Simulation summary

W in Pm-3n, no. 223, interstitial Co (Co_{i}) by r2SCAN meta-GGA (remark: not checked against measurements) → solution energy of Co relative to bulk Co 4.92 eV
Re in P63/mmc, no. 194, substitutional Si impurity (Si_{Re}) by PBEsol on r²SCAN geometries (remark: not checked against measurements) → solution energy of Si relative to bulk Si -0.10 eV
TiAl3 in I4/mmm, no. 139, substitutional Si impurity at the Al site (Si_{Al}), most stable of the symmetry-inequivalent sites by PBEsol on r²SCAN geometries (remark: not checked against measurements) → defect formation energy of dissolved Si, chemical potentials fixed by bulk Si and bulk Al -0.39 eV
single Ca interstitial in amorphous SiOₓ, x = 1.5, net charge 0, mean of per-cell minimum-energy sites by r²SCAN+rVV10 on r²SCAN geometries (remark: not checked against measurements; the glass is a bond-switching model; charge or spin leaves the guest in some cells; the glass settled further in some cells) → solution energy referenced to bulk Ca -0.42 eV, solution energy with a gas-phase Ca atom as reference -2.66 eV
Ti2N in P42/mnm, no. 136, interstitial Mo (Mo_{i}) by PBEsol on r²SCAN geometries (remark: not checked against measurements; a lower, disordered structure isn't counted) → solution energy of Mo relative to bulk Mo 5.87 eV
TiSi2 in Fddd, Rh on Si's site by PBEsol on r²SCAN geometries (remark: not checked against measurements) → defect formation energy of dissolved Rh, chemical potentials fixed by bulk Rh and bulk Si 1.14 eV
an extra Cu atom in amorphous GeS2, charge +1, Fermi level at mid-gap, mean over cells' lowest sites by HSE06 on r²SCAN geometries (remark: not checked against measurements; a learned potential made the glass; the guest binds to a flaw of the glass in some cells) → solution energy with a gas-phase Cu atom as reference -3.10 eV
TiAlN2 in I41/amd, no. 141, substitutional Si impurity at the N site (Si_{N}), ordered phase of the alloy by RPBE on r²SCAN geometries (remark: not checked against measurements) → E_sol(Si) vs. bulk Si and N2 7.35 eV